Calculations on Pt_i in amorphous Ta4N (seeded in the largest open-volume sites and relaxed, site-averaged) with DFT (r2SCAN) (remark: this method missed its lab check; a learned potential made the glass; single hops understate the barrier to diffusion) yield a barrier of the easiest single hop of 2.60 eV and a solution energy at the easiest hop's saddle (against bulk Pt) of 0.83 eV. Calculations on the band of the Si-Cl stretch of Cl bonded to Si (mixed with the motion of the slab's own bonds; rock of SiH3 bonded to Si; one mode per cell) at the reacting site after the step SiH3Cl(g) → SiH3* + Cl* (at the two atoms of one dimer (bare Si and bare Si)) on (001) face of silicon (2×1 structure, rest of the surface covered with H) (simulation cell of 2.4 nm²) with r2SCAN+rVV10 (remark: the product may have lower forms) yield a harmonic wavenumber of 502 cm-1. Calculations on the reaction ZnEt2 → ZnEt* + Et* (dissociative adsorption) on clean rutile TiO2(110) (surface supercell of 1.15 nm²) with transition-state theory on r2SCAN+rVV10 (remark: this method missed its lab check on barriers; sensitive to the slab's thickness) yield a log10 of the rate constant of crossing the barrier in s⁻¹ (from the adsorbed state, 100 °C) of 8.9, a log10 of the rate constant of crossing the barrier in s⁻¹ (from the adsorbed state, 200 °C) of 9.7, a log10 of the rate constant of crossing the barrier in s⁻¹ (from the adsorbed state, 300 °C) of 10.2 and a log10 of the rate constant of crossing the barrier in s⁻¹ (from the adsorbed state, 400 °C) of 10.5. With DFT (r2SCAN), we obtain for Mg on Ga's site near the interface of amorphous HfO2 on amorphous InGa3Zn2O8 (0.5 Å into the amorphous InGa3Zn2O8 from interface 2, at a site bonded to 4 O) (remark: one site in one model; shallow levels aren't counted) a stable charge with the Fermi level at the VBM of amorphous InGa3Zn2O8 of 1 e and a stable charge with the Fermi level at the CBM of amorphous InGa3Zn2O8 of -1 e.